First-principles data

At the SevenNet-l3i5 (machine-learned potential) level, a (10$\bar{1}$0)-oriented AgKBr$_{2}$ surface (space group P$\bar{3}$m1) (film 14.7 angstroms in thickness) shows a surface energy of 0.1 J/m². At the PET-OMat-S (machine-learned potential) level, the (11-20) surface of Na2MnN2 (space group P-3m1) (4.5 Å film) shows a surface energy of 0.2 J/m².